Calculated properties

a Ge vacancy (V_Ge) near the interface of a coherent Si$_{0.5}$Ge$_{0.5}$ film on Si(001) (4.9 Å into the Si0.5Ge0.5 from interface 1, at a site bonded to 2 Ge + 2 Si) was studied in HSE06 (remark: one site in one model; this method missed its lab check), where its Fermi level position above the Si$_{0.5}$Ge$_{0.5}$ VBM where the stable charge state changes between 0 and -1 equals 0.38 eV, its trap depth below the Si$_{0.5}$Ge$_{0.5}$ conduction band edge, 0/-1 transition equals 0.35 eV, its trap energy E$_T$ − E$_V$ for the 0/-1 transition, referenced to the Si valence band equals 0.89 eV, its trap depth below the Si conduction band, 0/-1 transition equals 0.23 eV, its Fermi level position above the Si$_{0.5}$Ge$_{0.5}$ VBM where the stable charge state changes between -1 and -2 equals 0.53 eV and its trap depth below the Si$_{0.5}$Ge$_{0.5}$ conduction band edge, -1/-2 transition equals 0.21 eV. a Si dangling bond (backed by one Ge, one O and one Si) near the interface of SiO2 on Si0.5Ge0.5(001) strained to Si (0.7 Å into the Si0.5Ge0.5 from interface 2) was studied in HISS (remark: one site in one model; the same calculation in HSE06 failed its lab check on Si and SiC), where its Fermi level position above the Si$_{0.5}$Ge$_{0.5}$ VBM where the stable charge state changes between +1 and 0 equals 0.21 eV.